Calculated properties

crystal; space group; system; method; result
Sc7In3N2; I4/mmm; temperature: 300, mass of: In, mass: 45.0; Boltzmann equation in the hybrid HSE06, with In's mass set to 45; "HSE06-BTE average phonon linewidth normalized by frequency at 300 K with mass substitution on one element 0.62 %; κC/(κP + κC) at T = 300 K (phonon BTE, HSE06, mass substitution on one element) 1.26 %; relative contribution of four-phonon processes to the scattering of heat-carrying modes at 300 K, from the HSE06 Boltzmann transport equation with the atomic mass of one element modified 9.2 %; phonon mean free path at 50% cumulative lattice thermal conductivity at 300 K (BTE, HSE06, one element's mass changed) 34.8 nm"
beta-CrPO4; Cmcm; temperature: 300, mass of: Cr, mass: 69.7; Boltzmann equation in the hybrid HSE06, with Cr's mass set to 69.7; "HSE06-BTE average phonon linewidth normalized by frequency at 300 K with mass substitution on one element 0.81 %; κC/(κP + κC) at T = 300 K (phonon BTE, HSE06, mass substitution on one element) 0.73 %; relative contribution of four-phonon processes to the scattering of heat-carrying modes at 300 K, from the HSE06 Boltzmann transport equation with the atomic mass of one element modified 2.6 %; phonon mean free path at 50% cumulative lattice thermal conductivity at 300 K (BTE, HSE06, one element's mass changed) 88.5 nm"
Mg2AlCr3S8; R-3m; temperature: 300, mass of: Al, mass: 114.8; Boltzmann equation in the hybrid HSE06, with Al's mass set to 114.8; "HSE06-BTE average phonon linewidth normalized by frequency at 300 K with mass substitution on one element 0.69 %; κC/(κP + κC) at T = 300 K (phonon BTE, HSE06, mass substitution on one element) 1.90 %; relative contribution of four-phonon processes to the scattering of heat-carrying modes at 300 K, from the HSE06 Boltzmann transport equation with the atomic mass of one element modified 3.7 %; phonon mean free path at 50% cumulative lattice thermal conductivity at 300 K (BTE, HSE06, one element's mass changed) 179.4 nm"
La3InTe2; Immm; temperature: 300, mass of: In, mass: 127.6; Boltzmann equation in the hybrid HSE06, with In's mass set to 127.6; "HSE06-BTE average phonon linewidth normalized by frequency at 300 K with mass substitution on one element 0.57 %; κC/(κP + κC) at T = 300 K (phonon BTE, HSE06, mass substitution on one element) 1.39 %; relative contribution of four-phonon processes to the scattering of heat-carrying modes at 300 K, from the HSE06 Boltzmann transport equation with the atomic mass of one element modified 11.1 %; phonon mean free path at 50% cumulative lattice thermal conductivity at 300 K (BTE, HSE06, one element's mass changed) 42.0 nm"
FeIrO4; Cmmm; temperature: 300, mass of: Ir, mass: 56.0; Boltzmann equation in the hybrid HSE06, with Ir's mass set to 56; "HSE06-BTE average phonon linewidth normalized by frequency at 300 K with mass substitution on one element 1.20 %; κC/(κP + κC) at T = 300 K (phonon BTE, HSE06, mass substitution on one element) 1.00 %; relative contribution of four-phonon processes to the scattering of heat-carrying modes at 300 K, from the HSE06 Boltzmann transport equation with the atomic mass of one element modified 6.0 %; phonon mean free path at 50% cumulative lattice thermal conductivity at 300 K (BTE, HSE06, one element's mass changed) 43.9 nm"
AgSnF6; P-1; temperature: 300, mass of: Sn, mass: 47.9; Boltzmann equation in the hybrid HSE06, with Sn's mass set to 47.9; "HSE06-BTE average phonon linewidth normalized by frequency at 300 K with mass substitution on one element 6.41 %; κC/(κP + κC) at T = 300 K (phonon BTE, HSE06, mass substitution on one element) 20.35 %; relative contribution of four-phonon processes to the scattering of heat-carrying modes at 300 K, from the HSE06 Boltzmann transport equation with the atomic mass of one element modified 36.3 %; phonon mean free path at 50% cumulative lattice thermal conductivity at 300 K (BTE, HSE06, one element's mass changed) 4.5 nm"
Li2MnGeO4; Pmn21; temperature: 300, mass of: Li, mass: 23.0; Boltzmann equation in the hybrid HSE06, with Li's mass set to 23; "HSE06-BTE average phonon linewidth normalized by frequency at 300 K with mass substitution on one element 1.62 %; κC/(κP + κC) at T = 300 K (phonon BTE, HSE06, mass substitution on one element) 3.35 %; relative contribution of four-phonon processes to the scattering of heat-carrying modes at 300 K, from the HSE06 Boltzmann transport equation with the atomic mass of one element modified 5.0 %; phonon mean free path at 50% cumulative lattice thermal conductivity at 300 K (BTE, HSE06, one element's mass changed) 47.9 nm"
SrV4O10; P-1; temperature: 300, mass of: Sr, mass: 300.0; Boltzmann equation in the hybrid HSE06, with Sr's mass set to 300; "HSE06-BTE average phonon linewidth normalized by frequency at 300 K with mass substitution on one element 2.32 %; κC/(κP + κC) at T = 300 K (phonon BTE, HSE06, mass substitution on one element) 21.19 %; relative contribution of four-phonon processes to the scattering of heat-carrying modes at 300 K, from the HSE06 Boltzmann transport equation with the atomic mass of one element modified 6.9 %; phonon mean free path at 50% cumulative lattice thermal conductivity at 300 K (BTE, HSE06, one element's mass changed) 11.9 nm"
NaCa4B3N6; Im-3m; temperature: 300, mass of: Na, mass: 6.9; Boltzmann equation in the hybrid HSE06, with Na's mass set to 6.9; HSE06-BTE average phonon linewidth normalized by frequency at 300 K with mass substitution on one element 8.02 %
Cd2MnTe3; P3m1; temperature: 300, mass of: Mn, mass: 112.4; Boltzmann equation in the hybrid HSE06, with Mn's mass set to 112.4; "HSE06-BTE average phonon linewidth normalized by frequency at 300 K with mass substitution on one element 1.98 %; κC/(κP + κC) at T = 300 K (phonon BTE, HSE06, mass substitution on one element) 1.44 %; relative contribution of four-phonon processes to the scattering of heat-carrying modes at 300 K, from the HSE06 Boltzmann transport equation with the atomic mass of one element modified 25.1 %; phonon mean free path at 50% cumulative lattice thermal conductivity at 300 K (BTE, HSE06, one element's mass changed) 158.7 nm"
Sc2SiTe; R-3m; temperature: 300, mass of: Te, mass: 28.1; Boltzmann equation in the hybrid HSE06, with Te's mass set to 28.1; "HSE06-BTE average phonon linewidth normalized by frequency at 300 K with mass substitution on one element 0.60 %; κC/(κP + κC) at T = 300 K (phonon BTE, HSE06, mass substitution on one element) 0.64 %; relative contribution of four-phonon processes to the scattering of heat-carrying modes at 300 K, from the HSE06 Boltzmann transport equation with the atomic mass of one element modified 9.7 %; phonon mean free path at 50% cumulative lattice thermal conductivity at 300 K (BTE, HSE06, one element's mass changed) 28.5 nm"
orthorhombic CrVO4; Cmcm; temperature: 300, grain: 50, mass of: O, mass: 78.0; Boltzmann equation in the hybrid HSE06, with O's mass set to 78; "HSE06-BTE average phonon linewidth normalized by frequency at 300 K with mass substitution on one element 0.72 %; κC/(κP + κC) at T = 300 K (phonon BTE, HSE06, mass substitution on one element) 1.04 %; relative contribution of four-phonon processes to the scattering of heat-carrying modes at 300 K, from the HSE06 Boltzmann transport equation with the atomic mass of one element modified 4.7 %; phonon mean free path at 50% cumulative lattice thermal conductivity at 300 K (BTE, HSE06, one element's mass changed) 69.9 nm"
MnIrO4; I41md; temperature: 300, mass of: Ir, mass: 55.0; Boltzmann equation in the hybrid HSE06, with Ir's mass set to 55; "HSE06-BTE average phonon linewidth normalized by frequency at 300 K with mass substitution on one element 0.48 %; κC/(κP + κC) at T = 300 K (phonon BTE, HSE06, mass substitution on one element) 0.88 %; relative contribution of four-phonon processes to the scattering of heat-carrying modes at 300 K, from the HSE06 Boltzmann transport equation with the atomic mass of one element modified 2.0 %; phonon mean free path at 50% cumulative lattice thermal conductivity at 300 K (BTE, HSE06, one element's mass changed) 125.0 nm"
CrSnAsO6; P42nm; temperature: 300, mass of: Sn, mass: 63.5; Boltzmann equation in the hybrid HSE06, with Sn's mass set to 63.5; "HSE06-BTE average phonon linewidth normalized by frequency at 300 K with mass substitution on one element 0.70 %; κC/(κP + κC) at T = 300 K (phonon BTE, HSE06, mass substitution on one element) 1.22 %; relative contribution of four-phonon processes to the scattering of heat-carrying modes at 300 K, from the HSE06 Boltzmann transport equation with the atomic mass of one element modified 2.4 %; phonon mean free path at 50% cumulative lattice thermal conductivity at 300 K (BTE, HSE06, one element's mass changed) 103.1 nm"
SrCuF4; I4/mcm; temperature: 300, mass of: Cu, mass: 16.0; Boltzmann equation in the hybrid HSE06, with Cu's mass set to 16; "HSE06-BTE average phonon linewidth normalized by frequency at 300 K with mass substitution on one element 3.09 %; κC/(κP + κC) at T = 300 K (phonon BTE, HSE06, mass substitution on one element) 8.25 %; relative contribution of four-phonon processes to the scattering of heat-carrying modes at 300 K, from the HSE06 Boltzmann transport equation with the atomic mass of one element modified 14.4 %; phonon mean free path at 50% cumulative lattice thermal conductivity at 300 K (BTE, HSE06, one element's mass changed) 17.3 nm"
defect chalcopyrite MnGa2S4; -; temperature: 300, grain: 50, mass of: S, mass: 128.0; Boltzmann equation in the hybrid HSE06, with S's mass set to 128; "HSE06-BTE average phonon linewidth normalized by frequency at 300 K with mass substitution on one element 0.82 %; κC/(κP + κC) at T = 300 K (phonon BTE, HSE06, mass substitution on one element) 0.61 %; relative contribution of four-phonon processes to the scattering of heat-carrying modes at 300 K, from the HSE06 Boltzmann transport equation with the atomic mass of one element modified 8.8 %; phonon mean free path at 50% cumulative lattice thermal conductivity at 300 K (BTE, HSE06, one element's mass changed) 105.4 nm"